Computed values

solid Re(C5H4NO)(CO)4 (C5H4NO has SMILES [O-]C=C1C=CC=N1) (molecular crystal, space group P21/c, 4 formula units per primitive cell) was studied in rev-vdW-DF2 (remark: this method missed its lab check on differences between like compounds; probably too high, as the crystal has no thermal expansion or disorder; a free molecule wasn't fully relaxed), where its entropy change on sublimation at 298 K and 1 bar equals 216 J/(mol K).
the sublimation Os2(C5H4Me)2(CO)4(s) → Os2(C5H4Me)2(CO)4(g) (molecular crystal, space group P21/c, 2 formula units per primitive cell, hypothetical packing copied from the Ru analogue) was studied in rev-vdW-DF2 (remark: this method missed its lab check on differences between like compounds; probably too high, as the crystal has no thermal expansion or disorder), where its entropy change on sublimation at 298 K and 1 bar equals 226 J/(mol K).